DFT results

With r2SCAN+rVV10, we obtain for Cl substituting for S in BeZn2STe2 (P63mc) (1 in 8) (remark: doubtful: the moment doesn't fit the electron count, so bands are partly filled on this k-mesh) a net spin moment of the cell of 0.556 μB and a largest spin moment on one atom of 0.037 μB.
With SCAN+rVV10, we obtain for Eu_La (site 1 of 2) in alpha-W2La2O9 (1 in every 4 substituted) a net spin moment of the cell of 6 μB and a largest spin moment on one atom of 6.043 μB.
Calculations on Ta_Hf in HfY2O5 (C2/c) (1 in every 4 substituted) with r²SCAN yield a net spin moment of the cell of 1 μB and a largest spin moment on one atom of 0.406 μB.
Calculations on As_Se in Al4CdP4Se (R3m) (1 in every 4 substituted) with GGA-PBEsol (remark: doubtful: the moment doesn't fit the electron count, so bands are partly filled on this k-mesh) yield a net spin moment of the cell of 0.556 μB and a largest spin moment on one atom of 0.160 μB.
Calculations on Sb substituting for Se (site 2 of 2) in Ca5MnSe6 (C2/m) (1 in 18) with r²SCAN yield a net spin moment of the cell of 14 μB and a largest spin moment on one atom of 4.641 μB.
With HSE06, we obtain for Sn_Sb in Cu3Gd3Sb4 (I-43d) (1 in every 16 substituted) a net spin moment of the cell of 85 μB and a largest spin moment on one atom of 6.919 μB.
With r²SCAN, we obtain for a neutral In vacancy (site 1 of 4) in In4Ga2P5As (Cm) (36-atom cell) (remark: doubtful: the moment doesn't fit the electron count, so bands are partly filled on this k-mesh) a net spin moment of the cell of 1.667 μB and a largest spin moment on one atom of 0.438 μB.
With BEEF-vdW, we obtain for Pt_Rh in Rh2MnS4 (I41/amd) (1 in every 8 substituted) (remark: doubtful) a net spin moment of the cell of 0.242 μB and a largest spin moment on one atom of 4.007 μB.
With r²SCAN, we obtain for neutral Li_i in VBaAsO6 (P312) (periodic cell with 27 atoms) a net spin moment of the cell of 1 μB and a largest spin moment on one atom of 0.311 μB.
Calculations on neutral O_i in IrFr3F6 (Fm-3m) (periodic cell with 30 atoms) with r²SCAN yield a net spin moment of the cell of 2 μB.
Calculations on N substituting for O (4-fold site) in Zn2SiO4 (P-3m1) (6.25% N) with GGA-PBEsol yield a net spin moment of the cell of 0.999 μB and a largest spin moment on one atom of 0.351 μB.
With r²SCAN, we obtain for Mn substituting for V in wolframite-type InVO4 (P2/c) (1 in 4) a net spin moment of the cell of 2.001 μB and a largest spin moment on one atom of 2.254 μB.
With SCAN+rVV10, we obtain for neutral Zn_Co in spinel Co2ZnO4 (periodic cell with 28 atoms) a net spin moment of the cell of 1 μB and a largest spin moment on one atom of 0.179 μB.
Calculations on neutral V_Rb (4-fold site) in IrRb4O4 (C2/m) (periodic cell with 36 atoms) with r²SCAN yield a net spin moment of the cell of 11 μB and a largest spin moment on one atom of 1.322 μB.
With TM, we obtain for Fe_Li in ferroelectric TaLiO3 (1 in every 8 substituted) a net spin moment of the cell of 3 μB and a largest spin moment on one atom of 3.185 μB.
With TASK, we obtain for Mn substituting for Cu (site 2 of 2) in Y2Cu2Te (P-6m2) (12.5% Mn) (remark: doubtful) a net spin moment of the cell of 6.012 μB.
Calculations on neutral V_H in CsHSe (R3m) (periodic cell with 36 atoms) with r²SCAN yield a net spin moment of the cell of 1 μB and a largest spin moment on one atom of 0.862 μB.
Calculations on O_F (site 2 of 6) in Ag3SbF12 (P-1) (1 in every 24 substituted) with GGA-PBEsol yield a net spin moment of the cell of 1 μB and a largest spin moment on one atom of 0.464 μB.
With MGGAC, we obtain for Cd_In in Ga5InS6 (P3m1) (1 in every 4 substituted) a net spin moment of the cell of 1.047 μB and a largest spin moment on one atom of 0.127 μB.
With r²SCAN, we obtain for Ir_Ge (site 1 of 2) in GeS2 (Fdd2) (x_Ir = 16.7%) a net spin moment of the cell of 1 μB and a largest spin moment on one atom of 0.388 μB.
With r2SCAN+rVV10, we obtain for Fe_Mn in MnFrF3 (Pm-3m) (1 in every 6 substituted) a net spin moment of the cell of 1 μB and a largest spin moment on one atom of 4.442 μB.
With r²SCAN, we obtain for P_S (site 2 of 2) in Sr5S4Se (C2/m) (1 in every 12 substituted) a net spin moment of the cell of 1 μB.
With r2SCAN+D3(BJ), we obtain for neutral V_P (site 4 of 6) in AlGa2P3 (Cm) (periodic cell with 36 atoms) a net spin moment of the cell of 1 μB and a largest spin moment on one atom of 0.179 μB.
With r2SCAN+rVV10, we obtain for Sn_As (site 2 of 2) in Cs2As3 (Fmmm) (1 in every 18 substituted) a net spin moment of the cell of 1 μB and a largest spin moment on one atom of 0.144 μB.